Q: What does r2SCAN give for orthorhombic IrOs$_{2}$Ta$_{2}$Zr (space group Imma, orthorhombic)?
A: The energy of formation is -0.50 eV per atom.

Q: What does PBEsol+DMFT at 600 K give for tetragonal SnFeSr$_{2}$O$_{6}$ (space group I4/m, tetragonal) (double counting: following, kelvin: 600)?
A: The magnetic ions' share of the states at the poorer edge of that gap is 40 %.